Calculated properties

Within DFT (PBEsol), the ledge along [011] on the (100) surface terminated by the Al layer of AlRu (space group Pm-3m) (unreconstructed, one layer high, from the vicinal (6 -1 1) surface with terraces 12.6 Å wide, lowest-energy edge termination in PBEsol at midway chemical potentials, whose least coordinated atom is Al with 6 neighbours, stoichiometric, for the Ru atom with 10 neighbours within 3.09 Å) is found to have an atomic shift from the bulk-truncated position perpendicular to the vicinal plane (positive toward the vacuum) of -0.03 angstrom, a mean bond strain with respect to the bulk crystal of -2.0 % and a centre of gravity of the occupied d states referenced to the Fermi energy of -2.13 eV.
The open step edge parallel to [11-2] between (111) terraces of CoSi<sub>2</sub> (fluorite structure, unreconstructed, terrace ending in a whole Si-Co-Si layer, one layer high, from the vicinal (153) surface with terraces 5.6 Å wide, second lowest-energy edge termination in PBEsol at midway chemical potentials, whose least coordinated atom is Si with 5 neighbours, stoichiometric, for the Co atom with 5 neighbours within 2.76 Å) was studied in DFT (PBEsol), where its atomic shift from the bulk-truncated position perpendicular to the vicinal plane (positive toward the vacuum) equals -0.03 angstrom, its mean bond strain with respect to the bulk crystal equals -1.2 % and its centre of gravity of the occupied d states referenced to the Fermi energy equals -1.76 eV.
The step running along the [1-11] direction on the (110) facet of AlNi (space group Pm-3m) (unreconstructed, one layer high, from the vicinal (6 5 -1) surface with terraces 12.9 Å wide, for the Ni atom with 12 neighbours within 2.98 Å) was studied in DFT (PBEsol), where its atomic shift from the bulk-truncated position perpendicular to the vicinal plane (positive toward the vacuum) equals 0.06 angstrom, its mean bond strain with respect to the bulk crystal equals 0.4 % and its centre of gravity of the occupied d states referenced to the Fermi energy equals -2.11 eV.